First-principles data

formula & symmetry & system & functional & remark & result \\
\hline
CuMgMnPt & F-43m, no. 216 & - & HSE06 & not the ground state; without LO-TO splitting & maximum zone-center phonon frequency (no LO-TO splitting) 279 cm-1 \\
AgCuNi8Sn2 & P3m1, no. 156 & - & r2SCAN+rVV10 & - & formation energy from the elements 0.1 eV per atom \\
AgBi2Cu4Ni5 & Cm, no. 8 & - & r2SCAN & - & theoretical energy gap 0.0 eV \\
O2SrTa & C2/m, no. 12 & in the CaTaO2 lattice & HSE06 & doubtful & Fermi velocity averaged over the Fermi surface 7.716 10⁵ m/s \\